MgZrGa [I4/mmm]
functional: r²SCAN
imaginary part of the dielectric constant due to interband transitions at 3 eV: 13
imaginary part of the dielectric constant due to interband transitions at 5 eV: 12

Li3NpV2S6 [C2/m]
functional: r²SCAN
average Bader charge of Li: 0.90 e
average Bader charge of Np: 1.97 e
average Bader charge of V: 1.46 e
average Bader charge of S: -1.27 e